{"formula": "Cs2Hg3Br8", "sg": "C2/m", "xc": "r²SCAN+rVV10", "average Bader charge of Cs [e]": 0.86, "average Bader charge of Hg [e]": 0.72, "average Bader charge of Br [e]": -0.48}
{"formula": "SrNi2Si", "sg": "P63/mmc", "xc": "r²SCAN", "average Bader charge of Sr [e]": 1.34, "average Bader charge of Ni [e]": -0.58, "average Bader charge of Si [e]": -0.19}
{"formula": "β-PbO2", "xc": "r²SCAN", "average Bader charge of Pb [e]": 2.20, "average Bader charge of O [e]": -1.10}
{"formula": "BaPtGa3", "sg": "Cmcm", "xc": "r²SCAN", "average Bader charge of Ba [e]": 1.25, "average Bader charge of Pt [e]": -1.29, "average Bader charge of Ga [e]": 0.01}